Simulation summary

We ran DFT (PBEsol) on stishovite (silicon(IV) oxide) (P4_2/mnm) and found that its relative total energy (C2 phase taken as zero) is 36.62 meV per atom.
We ran DFT (PBE) on MgZnO2 (P3m1) (remark: doubtful: it includes the strain energy of another functional's geometry) and found that its relative total energy (C2 phase taken as zero) is -15.59 meV per atom.